Computed values

compound, space group, case, method, distance between C and its nearest neighbor Te in the 0 charge state [Å], "Δr(C) from the lattice site, q = 0 [Å]", distance between C and its nearest neighbor Te in the -1 charge state [Å], "Δr(C) from the lattice site, q = -1 [Å]", distance between C and its nearest neighbor Te in the -2 charge state [Å], "Δr(C) from the lattice site, q = -2 [Å]"
trigonal Te, P3121, C on Te's site, r2SCAN+rVV10, 2.03, 1.31, 2.05, 1.27, 2.04, 1.13